According to r²SCAN0, of the electrons alone, at long wavelengths, pyrite-type magnesium ditelluride (Pa-3) has a n_max − n_min of 0.000 and a refractive index of 2.719.
According to HSE06, of the electrons alone, at long wavelengths, wurtzite-derived Mg2SbN3 (Cmc21) has a n_max − n_min of 0.084 and a refractive index of 2.166.
Experiment gives BPO4 (I-4) a size of the birefringence of 0.0052 (at 1014 nm) and a refractive index of 1.597 (high-cristobalite type, at 589 nm, mean index). According to r²SCAN, of the electrons alone, at long wavelengths, cristobalite-like boron phosphate has a n_max − n_min of 0.008 and a refractive index of 1.601.
At the r²SCAN, of the electrons alone, at long wavelengths level, Cu3SbS3 (P2_12_12_1) shows a n_max − n_min of 0.309 and a refractive index of 3.116.